{"formula": "the reaction Mo((CH3)3CN)2(N(CH3)2)2* → Mo((CH3)3CN)2(CH3NCH2)(N(CH3)2)* + H* on Mo(110) precovered with 11.4 Si per nm²", "case": "1.75 nm² cell", "xc": "harmonic transition-state theory on optB88-vdW//rev-vdW-DF2", "remark": "the same calculation in rev-vdW-DF2 missed its lab check on clean surfaces' barriers; the surface itself rearranges; the barrier may be too high, as the path starts above the reactants' lowest state; may be too fast, as any rise to the separated fragments isn't counted", "log10 of the forward rate constant in s⁻¹ (200 °C)": 3.0, "log10 of the forward rate constant in s⁻¹ (300 °C)": 4.9, "log10 of the forward rate constant in s⁻¹ (400 °C)": 6.2}
{"formula": "reaction Ru(dmpd)* + O* → Ru* + CH3C(CH2)CHC(CH2)(CH3)O* on Ru(10-15)", "case": "dmpd: 2,4-dimethylpentadienyl", "xc": "harmonic transition-state theory on rev-vdW-DF2", "remark": "this method missed its lab check on barriers; a much lower path may exist; an earlier saddle may be higher", "log10 of the forward rate constant in s⁻¹ (200 °C, per site at unit coverages)": -11.0, "log10 of the forward rate constant in s⁻¹ (300 °C, per site at unit coverages)": -6.8, "log10 of the forward rate constant in s⁻¹ (400 °C, per site at unit coverages)": -3.9, "log10 of the backward rate constant in s⁻¹ (300 °C, per site at unit coverages)": 7.4}
{"formula": "H atom transfer from adsorbed CH3NCH2 to the Al-terminated Al3Ta(110) surface, leaving CH3NCH*", "xc": "harmonic transition-state theory on RPBE//rev-vdW-DF2", "log10 of the forward rate constant in s⁻¹ (200 °C)": 4.5, "log10 of the forward rate constant in s⁻¹ (300 °C)": 6.1, "log10 of the forward rate constant in s⁻¹ (400 °C)": 7.2, "log10 of the reaction probability per collision from the gas (300 °C)": -6.6}
{"formula": "H atom transfer from adsorbed CH3CH2CH2 to the Al-terminated RuAl(100) surface, leaving CH3CHCH2*", "xc": "harmonic transition-state theory on rev-vdW-DF2", "remark": "this method missed its lab check on barriers", "log10 of the forward rate constant in s⁻¹ (200 °C)": 3.0, "log10 of the forward rate constant in s⁻¹ (300 °C)": 4.8, "log10 of the forward rate constant in s⁻¹ (400 °C)": 6.0, "log10 of the backward rate constant in s⁻¹ (300 °C, per site at unit coverages)": 8.0}
{"formula": "breakup of surface-bound SiCl2I into surface-bound SiClI and Cl fragments on (021)-oriented, Si-terminated C49 TiSi2 (crystal axes chosen so that a < c < b)", "xc": "harmonic transition-state theory on rev-vdW-DF2", "remark": "this method missed its lab check on barriers; the surface itself rearranges; a bond is so stretched that an adsorbate may be little more than its pieces; the barrier may be far too high, as the path may not begin at the reactant's lowest pose", "log10 of the forward rate constant in s⁻¹ (200 °C)": 6.9, "log10 of the forward rate constant in s⁻¹ (300 °C)": 8.0, "log10 of the forward rate constant in s⁻¹ (400 °C)": 8.7}
{"formula": "elementary step Al(CH2CHCH2)(N(CH3)2)* → Al(CH2CHCH2)* + N(CH3)2* over the Al/Ir-terminated IrAl(110) slab", "xc": "harmonic transition-state theory on r2SCAN+rVV10//rev-vdW-DF2", "remark": "the same calculation in rev-vdW-DF2 missed its lab check on barriers", "log10 of the forward rate constant in s⁻¹ (200 °C)": 2.3, "log10 of the forward rate constant in s⁻¹ (300 °C)": 4.4, "log10 of the forward rate constant in s⁻¹ (400 °C)": 5.8, "log10 of the backward rate constant in s⁻¹ (300 °C, per site at unit coverages)": 9.7}
{"formula": "the reaction SiClI2* → SiClI* + I* on Mo/Si-terminated tetragonal MoSi2(110)", "xc": "harmonic transition-state theory on r2SCAN+rVV10//rev-vdW-DF2", "remark": "the same calculation in rev-vdW-DF2 missed its lab check on barriers; further bonds break past the saddle", "log10 of the forward rate constant in s⁻¹ (200 °C)": 10.8, "log10 of the forward rate constant in s⁻¹ (300 °C)": 11.1, "log10 of the forward rate constant in s⁻¹ (400 °C)": 11.3, "log10 of the backward rate constant in s⁻¹ (300 °C, per site at unit coverages)": 12.4}
{"formula": "surface reaction Ti(CH3)Br3* + H* → TiBr3* + CH4* on the Al-terminated Al3Ti(110) surface", "xc": "harmonic transition-state theory on RPBE//rev-vdW-DF2", "log10 of the forward rate constant in s⁻¹ (200 °C, per site at unit coverages)": 5.6, "log10 of the forward rate constant in s⁻¹ (300 °C, per site at unit coverages)": 7.0, "log10 of the forward rate constant in s⁻¹ (400 °C, per site at unit coverages)": 8.0}
{"formula": "reaction Cu(hfac)(vtms)* → Cu(vtms)* + hfac* on Al-terminated θ-CuAl2(001) precovered with 21.9 Cu per nm²", "case": "1.83 nm² cell, hfac: hexafluoroacetylacetonate, vtms: vinyltrimethylsilane, SiC5H12", "xc": "harmonic transition-state theory on r2SCAN+rVV10//rev-vdW-DF2", "remark": "the same calculation in rev-vdW-DF2 missed its lab check on clean surfaces' barriers; the surface itself rearranges; the layer rearranges into a lower form than its reference; it may split as it lands; the saddle has no imaginary mode on a rigid slab; counts from the reactant's rearranged layer; the layer is metastable; may be too fast, as any rise to the separated fragments isn't counted", "log10 of the forward rate constant in s⁻¹ (200 °C)": 10.6, "log10 of the forward rate constant in s⁻¹ (300 °C)": 10.9, "log10 of the forward rate constant in s⁻¹ (400 °C)": 11.1}
{"formula": "the reaction COOH* → CO* + OH* on Al/Co-terminated CoAl(110)", "xc": "harmonic transition-state theory on optB88-vdW//rev-vdW-DF2", "remark": "the same calculation in rev-vdW-DF2 missed its lab check on barriers", "log10 of the forward rate constant in s⁻¹ (200 °C)": 9.0, "log10 of the forward rate constant in s⁻¹ (300 °C)": 9.7, "log10 of the forward rate constant in s⁻¹ (400 °C)": 10.3, "log10 of the backward rate constant in s⁻¹ (300 °C, per site at unit coverages)": -3.1}
{"formula": "reaction of surface-bound MoO(NH2)Cl4 with one hydrogen adatom that leaves MoO(NH2)Cl3 and HCl adsorbed on the Mo/N-terminated (001) face of beta-phase Mo2N", "xc": "harmonic transition-state theory on rev-vdW-DF2", "remark": "this method missed its lab check on barriers; a much lower path may exist; only an estimate, as no saddle converged", "log10 of the forward rate constant in s⁻¹ (200 °C, per site at unit coverages)": 0.2, "log10 of the forward rate constant in s⁻¹ (300 °C, per site at unit coverages)": 2.6, "log10 of the forward rate constant in s⁻¹ (400 °C, per site at unit coverages)": 4.4, "log10 of the backward rate constant in s⁻¹ (300 °C, per site at unit coverages)": -3.6}
{"formula": "*RhCl3 + *Si → *RhCl2 + *SiCl on Rh(111)", "xc": "harmonic transition-state theory on r2SCAN+rVV10//rev-vdW-DF2", "remark": "the same calculation in rev-vdW-DF2 missed its lab check on barriers; the barrier may be too low, as DFT didn't follow the whole path; the slab's lower magnetic state isn't used", "log10 of the forward rate constant in s⁻¹ (200 °C, per site at unit coverages)": 9.1, "log10 of the forward rate constant in s⁻¹ (300 °C, per site at unit coverages)": 9.6, "log10 of the forward rate constant in s⁻¹ (400 °C, per site at unit coverages)": 9.9, "log10 of the backward rate constant in s⁻¹ (300 °C, per site at unit coverages)": 6.3}
{"formula": "reaction CH3CH2CH(a) → CH3CH2C(a) + H(a) on IrSi(011), Si termination, b < a < c axis convention", "xc": "harmonic transition-state theory on RPBE//rev-vdW-DF2", "log10 of the forward rate constant in s⁻¹ (200 °C)": 2.2, "log10 of the forward rate constant in s⁻¹ (300 °C)": 4.1, "log10 of the forward rate constant in s⁻¹ (400 °C)": 5.5, "log10 of the backward rate constant in s⁻¹ (300 °C, per site at unit coverages)": 6.6}
{"formula": "SiHCl* → SiH* + Cl* on W(110)", "xc": "harmonic transition-state theory on rev-vdW-DF2", "remark": "this method missed its lab check on barriers", "log10 of the forward rate constant in s⁻¹ (200 °C)": 7.4, "log10 of the forward rate constant in s⁻¹ (300 °C)": 8.2, "log10 of the forward rate constant in s⁻¹ (400 °C)": 8.8, "log10 of the backward rate constant in s⁻¹ (300 °C, per site at unit coverages)": 1.5}
{"formula": "the reaction SiFI3* → SiI3* + F* on Si-terminated MnP-type RhSi(011) (axes b < a < c)", "xc": "harmonic transition-state theory on RPBE//rev-vdW-DF2", "remark": "the path may rise further; only an estimate, as no saddle converged; a reactant or product has no intact minimum; further bonds break past the saddle; the reactant is unbound in this method, so this means little", "log10 of the forward rate constant in s⁻¹ (200 °C)": 7.6, "log10 of the forward rate constant in s⁻¹ (300 °C)": 8.5, "log10 of the forward rate constant in s⁻¹ (400 °C)": 9.1}
{"formula": "reaction dmbd* → CH3C(CH2)C(CH2)CH2* + H* on Ru/Si-terminated CsCl-type RuSi(110)", "case": "dmbd: 2,3-dimethylbutadiene", "xc": "harmonic transition-state theory on optB88-vdW//rev-vdW-DF2", "remark": "the same calculation in rev-vdW-DF2 missed its lab check on barriers", "log10 of the forward rate constant in s⁻¹ (200 °C)": 5.5, "log10 of the forward rate constant in s⁻¹ (300 °C)": 6.9, "log10 of the forward rate constant in s⁻¹ (400 °C)": 7.8, "log10 of the backward rate constant in s⁻¹ (300 °C, per site at unit coverages)": 11.1, "log10 of the reaction probability per collision from the gas (300 °C)": -0.3}
{"formula": "the reaction Zn(C2H5)(acac)* → Zn(acac)* + C2H5* on Ir(111)", "case": "acac: acetylacetonate", "xc": "harmonic transition-state theory on optB88-vdW//rev-vdW-DF2", "remark": "the same calculation in rev-vdW-DF2 missed its lab check on barriers", "log10 of the forward rate constant in s⁻¹ (200 °C)": 13.0, "log10 of the forward rate constant in s⁻¹ (300 °C)": 13.1, "log10 of the forward rate constant in s⁻¹ (400 °C)": 13.1, "log10 of the backward rate constant in s⁻¹ (300 °C, per site at unit coverages)": 10.3, "log10 of the reaction probability per collision from the gas (300 °C)": 0.0}
{"formula": "reaction Al(CH3CH(CH2)CH3)* → Al* + CH3CH(CH2)CH3* on Al-terminated γ-TiAl(110)", "xc": "harmonic transition-state theory on RPBE//rev-vdW-DF2", "log10 of the forward rate constant in s⁻¹ (200 °C)": -1.2, "log10 of the forward rate constant in s⁻¹ (300 °C)": 1.3, "log10 of the forward rate constant in s⁻¹ (400 °C)": 3.0, "log10 of the backward rate constant in s⁻¹ (300 °C, per site at unit coverages)": 10.6}
{"formula": "reaction ScCp2Cl* → ScCpCl* + (Cp)* on Al/Sc-terminated Al3Sc(111)", "xc": "harmonic transition-state theory on RPBE//rev-vdW-DF2", "remark": "DFT didn't follow the whole path", "log10 of the forward rate constant in s⁻¹ (200 °C)": 5.8, "log10 of the forward rate constant in s⁻¹ (300 °C)": 7.0, "log10 of the forward rate constant in s⁻¹ (400 °C)": 7.8, "log10 of the backward rate constant in s⁻¹ (300 °C, per site at unit coverages)": 1.5, "log10 of the reaction probability per collision from the gas (300 °C)": -9.7}
{"formula": "H atom transfer from adsorbed CH3C(CH2)NH2 to the Si-terminated CoSi2(111) surface, leaving CH2C(CH2)NH2*", "xc": "harmonic transition-state theory on optB88-vdW//rev-vdW-DF2", "remark": "the same calculation in rev-vdW-DF2 missed its lab check on barriers", "log10 of the forward rate constant in s⁻¹ (200 °C)": 5.3, "log10 of the forward rate constant in s⁻¹ (300 °C)": 6.6, "log10 of the forward rate constant in s⁻¹ (400 °C)": 7.5, "log10 of the backward rate constant in s⁻¹ (300 °C, per site at unit coverages)": 6.5, "log10 of the reaction probability per collision from the gas (300 °C)": -1.0}
{"formula": "dissociation of cyclo[C(CH3)(SiI)CHCHCHCH]* into cyclo[C(CH3)(Si)CHCHCHCH]* and I* on the Si-terminated PtSi(011) surface (axes b < a < c)", "xc": "harmonic transition-state theory on rev-vdW-DF2", "remark": "this method missed its lab check on barriers; the saddle has no imaginary mode on a rigid slab", "log10 of the forward rate constant in s⁻¹ (200 °C)": 11.9, "log10 of the forward rate constant in s⁻¹ (300 °C)": 12.0, "log10 of the forward rate constant in s⁻¹ (400 °C)": 12.0, "log10 of the backward rate constant in s⁻¹ (300 °C, per site at unit coverages)": 8.7}
{"formula": "CHNH* → CH* + NH* on TiSi(210) (Si-term., b < c < a)", "xc": "harmonic transition-state theory on RPBE//rev-vdW-DF2", "log10 of the forward rate constant in s⁻¹ (200 °C)": 3.5, "log10 of the forward rate constant in s⁻¹ (300 °C)": 5.3, "log10 of the forward rate constant in s⁻¹ (400 °C)": 6.5, "log10 of the backward rate constant in s⁻¹ (300 °C, per site at unit coverages)": -2.5}
{"formula": "reaction cyclo[CH2CH2CHCHCH]* → CpH* + H* on Ni-terminated δ-Ni2Si(100) (axes b < a < c)", "xc": "harmonic transition-state theory on RPBE//rev-vdW-DF2", "log10 of the forward rate constant in s⁻¹ (200 °C)": 11.0, "log10 of the forward rate constant in s⁻¹ (300 °C)": 11.3, "log10 of the forward rate constant in s⁻¹ (400 °C)": 11.5, "log10 of the backward rate constant in s⁻¹ (300 °C, per site at unit coverages)": 8.5}
{"formula": "Ti(NH3)I4* dissociation into TiI4* and NH3* on the N/Ti-terminated TiN(100) surface", "xc": "harmonic transition-state theory on RPBE//rev-vdW-DF2", "remark": "no saddle, and the path may rise further", "log10 of the forward rate constant in s⁻¹ (200 °C)": 2.7, "log10 of the forward rate constant in s⁻¹ (300 °C)": 4.8, "log10 of the forward rate constant in s⁻¹ (400 °C)": 6.3}
{"formula": "reaction Ta(N(CH3)2)2(NH)* → Ta(N(CH3)2)2* + NH* on N-terminated ε-TaN(10-11)", "xc": "harmonic transition-state theory on r2SCAN+rVV10//rev-vdW-DF2", "remark": "the same calculation in rev-vdW-DF2 missed its lab check on barriers; the saddle has no imaginary mode on a rigid slab; the barrier may be too low, as DFT didn't follow the whole path", "log10 of the forward rate constant in s⁻¹ (200 °C)": -1.4, "log10 of the forward rate constant in s⁻¹ (300 °C)": 1.1, "log10 of the forward rate constant in s⁻¹ (400 °C)": 2.9, "log10 of the backward rate constant in s⁻¹ (300 °C, per site at unit coverages)": 5.6}
{"formula": "elementary step SiF3N(CH3)2* + * → N(CH3)2* + SiF3* on Si-terminated NbSi2(10-12)", "xc": "harmonic transition-state theory on r2SCAN+rVV10//rev-vdW-DF2", "remark": "the same calculation in rev-vdW-DF2 missed its lab check on barriers; DFT didn't follow the whole path", "log10 of the forward rate constant in s⁻¹ (200 °C)": 5.8, "log10 of the forward rate constant in s⁻¹ (300 °C)": 6.8, "log10 of the forward rate constant in s⁻¹ (400 °C)": 7.5, "log10 of the backward rate constant in s⁻¹ (300 °C, per site at unit coverages)": 1.1, "log10 of the reaction probability per collision from the gas (300 °C)": -5.6}
{"formula": "*CH3N(CH)CHCN(CH2)CH3 + *O → *CH3N(C)CHCN(CH2)CH3 + *OH on Co(0001)", "xc": "harmonic transition-state theory on optB88-vdW//rev-vdW-DF2", "remark": "the same calculation in rev-vdW-DF2 missed its lab check on barriers; close to its periodic image, so may depend on the cell's size", "log10 of the forward rate constant in s⁻¹ (200 °C, per site at unit coverages)": 0.4, "log10 of the forward rate constant in s⁻¹ (300 °C, per site at unit coverages)": 2.6, "log10 of the forward rate constant in s⁻¹ (400 °C, per site at unit coverages)": 4.2, "log10 of the backward rate constant in s⁻¹ (300 °C, per site at unit coverages)": 1.3}
{"formula": "reaction Ni(cyclo[CCHCHCHCH])(CH2CHCH2)* → Ni(CH2CHCH2)* + cyclo[CCHCHCHCH]* on Ni/Si-terminated NiSi(111)", "xc": "harmonic transition-state theory on r2SCAN+rVV10//rev-vdW-DF2", "remark": "the same calculation in rev-vdW-DF2 missed its lab check on barriers; the barrier may be far too high, as the path may not begin at the reactant's lowest pose; DFT didn't follow the whole path", "log10 of the forward rate constant in s⁻¹ (200 °C)": 7.4, "log10 of the forward rate constant in s⁻¹ (300 °C)": 8.3, "log10 of the forward rate constant in s⁻¹ (400 °C)": 8.8, "log10 of the backward rate constant in s⁻¹ (300 °C, per site at unit coverages)": 2.3}
{"formula": "Cl atom transfer from adsorbed SiClN(CH3)2 to the Si-terminated Mo3Si(110) surface, leaving SiN(CH3)2*", "xc": "harmonic transition-state theory on r2SCAN+rVV10//rev-vdW-DF2", "remark": "the same calculation in rev-vdW-DF2 missed its lab check on barriers", "log10 of the forward rate constant in s⁻¹ (200 °C)": 6.8, "log10 of the forward rate constant in s⁻¹ (300 °C)": 8.1, "log10 of the forward rate constant in s⁻¹ (400 °C)": 9.1, "log10 of the backward rate constant in s⁻¹ (300 °C, per site at unit coverages)": 10.7}